At the r2SCAN+rVV10 level, FrVS2 (C2/c) shows a nearest neighbours (V–S) of 2.23 Å and a nearest neighbours (Fr–S) of 3.63 Å.